crystal; symmetry; theory; remark; result
DyAgSe2; P212121; r2SCANh; 4f levels left out; calculated band-gap energy 2.1 eV
LaCu4GeP2; P4/nmm, no. 129; r2SCAN, for the best-conducting or the mean polarisation; above a zero of ε1 at 1.47 eV that is too damped to count; lowest plasmon resonance energy (max-conductivity or avg. polarization) 15.64 eV